Computed values

r2SCAN run on Li₆Cu₈Cd₁₅ (#166), wavelength: 633, thickness: 10 finished: smallest principal value of ħω_p = 7.05 eV, second-highest principal plasma energy divided by the highest = 1, R(633 nm) = 86 %, LSPR quality factor −ε′/ε″ (λ = 633 nm) = 3.13, color coordinate L* = 86, CIELAB a* = 9
derived from perturbation theory for the dielectric response (r2SCAN) run on GaS (#12) finished: birefringence in the layer plane = 0.188
r2SCAN run on HgCdAsBr (#24) finished: minimum eigenvalue of the hole effective-mass tensor = 0.93 m0, hole effective mass in the heaviest direction = 2.15 m0, m*_DOS,h = 1.36 m0, splitting between the top two valence bands at the VBM = 1.03 eV, smallest separation ΔE_min to the next band for near-edge hole states = 0.64 eV, abs(E_v↑ − E_v↓) = 0.00 eV
r2SCAN run on NaSbO₂ (#9) finished: crystal density = 4.67 g/cm³, signed distance to the hull of all other phases (positive above) = 44 meV atom⁻¹
r2SCAN, averaged at 300 K run on TlGeSbO₆ (#149) finished: direction-averaged hole mass = 4.10 m0
r2SCAN+rVV10 run on VO₂F (#9), spin polarisation off finished: calculated smallest direct gap = 2.52 eV
a calculation of effective masses (r2SCAN on HSE06's structure, without spin-orbit coupling) run on CdSiAs₂ (#112) finished: abs(E_v↑ − E_v↓) = 0.00 eV, r2SCAN mean effective mass m* of the heavier carrier type = 0.26 m0
r2SCAN run on Na3Li4Cu10 (P4/mmm) finished: maximum zone-center phonon frequency without the nonanalytic correction = 462 1/cm, wavenumber of the softest optical phonon = 21 1/cm, frequency of Na vibrating in phase with its periodic images = 74 1/cm
r2SCAN run on CsLaMo₂O₈ (#126) finished: V/N = 17.3 A^3/atom
r2SCAN run on NbMoO₅(OH) (#7) finished: formation energy from the elements = -2.21 eV atom⁻¹
r2SCAN run on ScInS₂Cl₂ (#13) finished: calculated smallest direct gap = 1.92 eV
r2SCAN run on Li₂Nb₃Si₄ (#38) finished: crystal density = 5.20 g/cm³, signed distance to the hull of all other phases (positive above) = 167 meV atom⁻¹, energy of cohesion = 4.92 eV atom⁻¹, N(E_F) = 0.49 per eV per atom
r2SCAN run on CaMgOsH₆ (#216) finished: high-frequency dielectric constant ε_∞ = 4.56, lowest Γ-point optical vibrational wavenumber = 141 1/cm, highest optical phonon frequency for q → 0 including the nonanalytic term = 2044 1/cm, mean wavenumber of the polar vibrational modes = 146 1/cm
r2SCAN+rVV10 run on InTeI (#186) finished: hole effective mass in the heaviest direction = 2.23 m0, splitting between the top two valence bands at the VBM = 0.00 eV, smallest splitting between the lowest and next conduction bands near the conduction band minimum = 0.63 eV, smallest separation ΔE_min to the next band for near-edge hole states = 0.00 eV
r2SCAN+rVV10 run on ZrMoTe₄ (#10) finished: net spin moment = 0.00 μB per atom
r2SCAN+rVV10 run on AuGaCl4 (Cmcm) finished: formation energy from the elements = -0.96 eV atom⁻¹
r2SCAN+rVV10 run on SrTeI (#14) finished: formation energy from the elements = -1.64 eV atom⁻¹
r2SCAN, of the electrons alone run on RbScSe2 (R-3m) finished: refractive index (RI) = 2.404, birefringence magnitude = 0.387
r2SCAN+rVV10 run on KLiCdO₂ (#14) finished: formation energy from the elements = -1.50 eV atom⁻¹
r2SCAN run on CeFePN (P4/nmm) finished: crystal density = 7.28 g/cm³, energy of cohesion = 5.41 eV atom⁻¹, N(E_F) = 0.315 per eV per atom
r2SCAN run on CaBeSi (#129) finished: formation energy from the elements = -0.35 eV atom⁻¹
r2SCAN run on NbMoB₄ (#71) finished: V/N = 9.0 A^3/atom
rev-vdW-DF2 run on Hf4SbTe3 (P-6m2) finished: formation energy from the elements = -0.63 eV atom⁻¹
r2SCAN+rVV10, from the Fermi surface run on Y₃CI₄ (#11) finished: mean plasma frequency = 1.65 eV
PBEsol, from the optical spectrum run on TlBa₂TeO₆ (#225), wavelength: 633, thickness: 200 finished: free-carrier plasma energy = 3.31 eV
r2SCAN+rVV10 run on delafossite CoPdO₂ (#166) finished: V/N = 10.1 A^3/atom
r2SCAN+rVV10 run on Ba₂CuSbF₂ (#160) finished: crystal density = 5.66 g/cm³, signed distance to the hull of all other phases (positive above) = 77 meV atom⁻¹, energy of cohesion = 4.64 eV atom⁻¹
G₀W₀@r2SCAN, before the exciton run on NaPdPCl₆ (#1) finished: calculated QP gap E_g (G₀W₀, no e–h interaction) = 4.27 eV
r2SCAN run on Th₃Pt₅ (#189) finished: electron group velocity at the Fermi surface = 4.72 10⁵ m/s
r2SCAN+rVV10 run on NiSe (R3m) finished: crystal density = 7.26 g/cm³, energy of cohesion = 4.15 eV atom⁻¹, N(E_F) = 0.42 per eV per atom; vs experimental value: density = 7.23 g/cm³ (mäkinenite); NiSe (phase not stated): cohesive energy = 728 kJ/mol, or 3.77 eV per atom (heats of formation)
r2SCAN run on Nb₂InC MAX phase finished: ρ(300 K) = 24.2 μΩ cm
DD-r2SCANH with spin-orbit coupling run on RbBO₂ (#167) finished: calculated band gap = 8.32 eV